Calculated properties

aluminum-doped Hf$_{0.5}$Zr$_{0.5}$O$_{2}$ in the polar Pca2_1 phase, Al on 6.25% of cation sites with compensating V_O on 1.56% of O sites, (001) film at -1% biaxial strain, one quasi-random Hf15Zr15Al2O63 cell, uniform polarization reversal with the polar and spacer layers swapping roles
functional: r2SCAN+rVV10
remark: this method missed its lab check; real films switch at far lower fields
E$_{c}$,int from the path's maximum slope, forward direction: 8.8 MV/cm
intrinsic coercive field from the maximum slope of the switching path, backward: 4.9 MV/cm

w-AlN, (0001) film at -2% biaxial strain, uniform polarization reversal through the layered hexagonal structure
functional: r²SCAN
remark: the same calculation in r2SCAN+rVV10 missed its lab check; real films switch at far lower fields
E$_{c}$,int from the path's maximum slope, forward direction: 47.7 MV/cm
intrinsic coercive field from the maximum slope of the switching path, backward: 47.7 MV/cm

polar orthorhombic (Pca21) HfO$_{2}$ with 25% Zr on the cation sites, the dopants filling adjacent cation planes in turn, normal to the a axis, stress-free, Hf24Zr8O64 cell, uniform polarization reversal through the tetragonal structure
functional: GGA-PBEsol
remark: the same calculation in r2SCAN+rVV10 missed its lab check; real films switch at far lower fields
E$_{c}$,int from the path's maximum slope, forward direction: 16.4 MV/cm
intrinsic coercive field from the maximum slope of the switching path, backward: 16.1 MV/cm

polar orthorhombic (Pca21) ZrO2 with Gd on 6.25% of the cation sites and compensating vacancies on 1.56% of the O sites, (001) film at 0% biaxial strain, one quasi-random Zr30Gd2O63 cell, uniform polarization reversal with the polar and spacer layers swapping roles
functional: GGA-PBEsol
remark: the same calculation in r2SCAN+rVV10 missed its lab check; real films switch at far lower fields
E$_{c}$,int from the path's maximum slope, forward direction: 5.4 MV/cm
intrinsic coercive field from the maximum slope of the switching path, backward: 5.4 MV/cm

polar orthorhombic Hf$_{0.5}$Zr$_{0.5}$O$_{2}$ doped with 3.12% Ca (cation-site basis) with both compensating (1.56%) and uncompensated (1.56%) vacancies on the O sites, stress-free, one quasi-random Zr16Hf15CaO62 cell, uniform polarization reversal with the polar and spacer layers swapping roles
functional: GGA-PBEsol
remark: the same calculation in r2SCAN+rVV10 missed its lab check; real films switch at far lower fields
E$_{c}$,int from the path's maximum slope, forward direction: 9.0 MV/cm
intrinsic coercive field from the maximum slope of the switching path, backward: 8.0 MV/cm

polar orthorhombic (Pca21) HfO2 with Pb on 6.25% of the cation sites and compensating vacancies on 3.12% of the O sites, stress-free, one quasi-random Hf30Pb2O62 cell, uniform polarization reversal through the tetragonal structure
functional: r2SCAN+rVV10
remark: this method missed its lab check; the tetragonal structure is distorted; real films switch at far lower fields
E$_{c}$,int from the path's maximum slope, forward direction: 22.5 MV/cm
intrinsic coercive field from the maximum slope of the switching path, backward: 14.7 MV/cm

ZrO$_{2}$ (Pca2₁) doped with Ge at 6.25% of the cation sublattice, (111) film at -1% biaxial strain, one quasi-random Zr30Ge2O64 cell, uniform polarization reversal with oxygen crossing the cation planes, through Pbcm
functional: r²SCAN
remark: the same calculation in r2SCAN+rVV10 missed its lab check; real films switch at far lower fields
E$_{c}$,int from the path's maximum slope, forward direction: 16.9 MV/cm
intrinsic coercive field from the maximum slope of the switching path, backward: 17.6 MV/cm

polar Pca2₁ phase of HfO$_{2}$ with 12.5 cat.% Ga and 12.5 cat.% Nb, stress-free, one quasi-random Hf24Ga4Nb4O64 cell, uniform polarization reversal with the polar and spacer layers swapping roles
functional: LDA
remark: the same calculation in r2SCAN+rVV10 missed its lab check; real films switch at far lower fields
E$_{c}$,int from the path's maximum slope, forward direction: 11.7 MV/cm
intrinsic coercive field from the maximum slope of the switching path, backward: 9.9 MV/cm

aluminum- and yttrium-doped Pca2_1 Hf$_{0.5}$Zr$_{0.5}$O$_{2}$ with the two dopants on 3.12% and 3.12% of the cation sites respectively and 1.56% of the O sites vacant for charge compensation, stress-free, one quasi-random Hf15Zr15AlYO63 cell, uniform polarization reversal through the tetragonal structure
functional: r²SCAN
remark: the same calculation in r2SCAN+rVV10 missed its lab check; real films switch at far lower fields
E$_{c}$,int from the path's maximum slope, forward direction: 9.4 MV/cm
intrinsic coercive field from the maximum slope of the switching path, backward: 8.0 MV/cm

yttrium-doped ZrO$_{2}$ in the polar Pca2_1 phase, Y on 6.25% of cation sites with compensating V_O on 1.56% of O sites, (001) film at 0% biaxial strain, one quasi-random Zr30Y2O63 cell, uniform polarization reversal with oxygen crossing the cation planes, through Pbcm
functional: GGA-PBEsol
remark: the same calculation in r2SCAN+rVV10 missed its lab check; real films switch at far lower fields
E$_{c}$,int from the path's maximum slope, forward direction: 15.6 MV/cm
intrinsic coercive field from the maximum slope of the switching path, backward: 15.0 MV/cm

wurtzite GaN in which Zn replaces 18.8% of the cations and 6.25% of the N sites are left vacant for charge compensation, stress-free, one quasi-random Ga39Zn9N45 cell, uniform polarization reversal through the layered hexagonal structure
functional: LDA
remark: the same calculation in r2SCAN+rVV10 missed its lab check; real films switch at far lower fields
E$_{c}$,int from the path's maximum slope, forward direction: 40.4 MV/cm
intrinsic coercive field from the maximum slope of the switching path, backward: 39.1 MV/cm

antimony-doped Hf$_{0.5}$Zr$_{0.5}$O$_{2}$ in the polar Pca2_1 phase, Sb on 6.25% of cation sites with compensating V_O on 1.56% of O sites, stress-free, one quasi-random Hf15Zr15Sb2O63 cell, uniform polarization reversal with the polar and spacer layers swapping roles
functional: r²SCAN
remark: the same calculation in r2SCAN+rVV10 missed its lab check; another path to the same state is lower; real films switch at far lower fields
E$_{c}$,int from the path's maximum slope, forward direction: 13.9 MV/cm
intrinsic coercive field from the maximum slope of the switching path, backward: 10.6 MV/cm

polar orthorhombic (Pca21) HfO2 with Gd on 6.25% of the cation sites, Si on 3.12% of the cation sites and compensating vacancies on 1.56% of the O sites, stress-free, one quasi-random Hf29Gd2SiO63 cell, uniform polarization reversal through the tetragonal structure
functional: r2SCAN+rVV10
remark: this method missed its lab check; real films switch at far lower fields
E$_{c}$,int from the path's maximum slope, forward direction: 10.4 MV/cm
intrinsic coercive field from the maximum slope of the switching path, backward: 7.8 MV/cm

scandium-doped Hf$_{0.5}$Zr$_{0.5}$O$_{2}$ in the polar Pca2_1 phase, Sc on 6.25% of cation sites with compensating V_O on 1.56% of O sites, (001) film at -2% biaxial strain, one quasi-random Hf15Zr15Sc2O63 cell, uniform polarization reversal with the polar and spacer layers swapping roles
functional: r2SCAN+rVV10
remark: this method missed its lab check; real films switch at far lower fields
E$_{c}$,int from the path's maximum slope, forward direction: 11.7 MV/cm
intrinsic coercive field from the maximum slope of the switching path, backward: 11.1 MV/cm

magnesium-doped wurtzite ZnO (66.7% of cation sites), (0001) film at +1% biaxial strain, one quasi-random Mg32Zn16O48 cell, uniform polarization reversal through the layered hexagonal structure
functional: r²SCAN
remark: the same calculation in r2SCAN+rVV10 missed its lab check; real films switch at far lower fields
E$_{c}$,int from the path's maximum slope, forward direction: 13.9 MV/cm
intrinsic coercive field from the maximum slope of the switching path, backward: 14.0 MV/cm

gallium-doped wurtzite Al$_{0.75}$Sc$_{0.25}$N (16.7% of cation sites), (0001) film at +3% biaxial strain, one quasi-random Al28Sc12Ga8N48 cell, uniform polarization reversal through the layered hexagonal structure
functional: r²SCAN
remark: the same calculation in r2SCAN+rVV10 missed its lab check; real films switch at far lower fields
E$_{c}$,int from the path's maximum slope, forward direction: 17.9 MV/cm
intrinsic coercive field from the maximum slope of the switching path, backward: 17.6 MV/cm

Hf$_{0.25}$Zr$_{0.75}$O$_{2}$ (Pca2₁) doped with Ge at 6.25% of the cation sublattice, stress-free, one quasi-random Zr23Hf7Ge2O64 cell, uniform polarization reversal with oxygen crossing the cation planes, through Pbcm
functional: r2SCAN+rVV10
remark: this method missed its lab check; real films switch at far lower fields
E$_{c}$,int from the path's maximum slope, forward direction: 17.2 MV/cm
intrinsic coercive field from the maximum slope of the switching path, backward: 17.2 MV/cm

polar orthorhombic (Pca21) ZrO2 with Ca on 3.12% of the cation sites and compensating vacancies on 1.56% of the O sites, (001) film at -3% biaxial strain, one quasi-random Zr31CaO63 cell, uniform polarization reversal with oxygen crossing the cation planes, through Pbcm
functional: GGA-PBEsol
remark: the same calculation in r2SCAN+rVV10 missed its lab check; real films switch at far lower fields
E$_{c}$,int from the path's maximum slope, forward direction: 16.0 MV/cm
intrinsic coercive field from the maximum slope of the switching path, backward: 17.5 MV/cm

Ca and Ti co-doped wurtzite GaN (12.5% and 12.5% of cation sites, respectively), stress-free, one quasi-random Ga36Ca6Ti6N48 cell, uniform polarization reversal through the layered hexagonal structure
functional: LDA
remark: the same calculation in r2SCAN+rVV10 missed its lab check; real films switch at far lower fields
E$_{c}$,int from the path's maximum slope, forward direction: 27.3 MV/cm
intrinsic coercive field from the maximum slope of the switching path, backward: 27.2 MV/cm

ZrO$_{2}$:Ce in the polar orthorhombic phase at 12.5% cation substitution, the dopants filling adjacent (010) cation planes in turn, stress-free, Zr28Ce4O64 cell, uniform polarization reversal through the tetragonal structure
functional: r2SCAN+rVV10
remark: this method missed its lab check; real films switch at far lower fields
E$_{c}$,int from the path's maximum slope, forward direction: 6.7 MV/cm
intrinsic coercive field from the maximum slope of the switching path, backward: 6.7 MV/cm

magnesium-doped Hf$_{0.5}$Zr$_{0.5}$O$_{2}$ in the polar Pca2_1 phase, Mg on 3.12% of cation sites with compensating V_O on 1.56% of O sites, (111) film at -1% biaxial strain, one quasi-random Zr16Hf15MgO63 cell, uniform polarization reversal with the polar and spacer layers swapping roles
functional: GGA-PBEsol
remark: the same calculation in r2SCAN+rVV10 missed its lab check; real films switch at far lower fields
E$_{c}$,int from the path's maximum slope, forward direction: 10.8 MV/cm
intrinsic coercive field from the maximum slope of the switching path, backward: 8.6 MV/cm

polar orthorhombic (Pca21) ZrO2 with Sr on 3.12% of the cation sites and compensating vacancies on 1.56% of the O sites, (111) film at 0% biaxial strain, one quasi-random Zr31SrO63 cell, uniform polarization reversal with the polar and spacer layers swapping roles
functional: r²SCAN
remark: the same calculation in r2SCAN+rVV10 missed its lab check; real films switch at far lower fields
E$_{c}$,int from the path's maximum slope, forward direction: 8.7 MV/cm
intrinsic coercive field from the maximum slope of the switching path, backward: 7.2 MV/cm

polar Pca2₁ phase of HfO$_{2}$ with 3.12 cat.% La and 3.12 cat.% Ta, stress-free, one quasi-random Hf30LaTaO64 cell, uniform polarization reversal with the polar and spacer layers swapping roles
functional: LDA
remark: the same calculation in r2SCAN+rVV10 missed its lab check; another path to the same state is lower; real films switch at far lower fields
E$_{c}$,int from the path's maximum slope, forward direction: 19.0 MV/cm
intrinsic coercive field from the maximum slope of the switching path, backward: 19.8 MV/cm

polar Pca2₁ phase of ZrO$_{2}$ with 6.25 cat.% Sc and 6.25 cat.% Nb, stress-free, one quasi-random Zr28Sc2Nb2O64 cell, uniform polarization reversal with the polar and spacer layers swapping roles
functional: GGA-PBEsol
remark: the same calculation in r2SCAN+rVV10 missed its lab check; another path to the same state is lower; real films switch at far lower fields
E$_{c}$,int from the path's maximum slope, forward direction: 15.0 MV/cm
intrinsic coercive field from the maximum slope of the switching path, backward: 14.3 MV/cm